First-principles data

| Crystal | System | Theory | Remark | ¹⁷O quadrupole coupling constant (C_Q) [MHz] | Asymmetry ηQ of the quadrupole coupling tensor |
|---|---|---|---|---|---|
| a-InGaZnO4 | O atom (neighbours Ga at 1.81 Å (which has 4 O), In at 2.06 Å (5 O), In at 2.14 Å (5 O); 2.72 Å from the defect) at interstitial H (charge -1; as H on metal; nearest metals In at 1.8 Å, In at 2.0 Å, Ga at 3.0 Å, Ga at 3.0 Å and In at 3.1 Å) | HSE06 on r2SCAN geometries | such values missed their lab check; a learned potential made the glass; usually not the lowest form at this charge; includes a lasting rearrangement of the glass | 6.31 | 0.49 |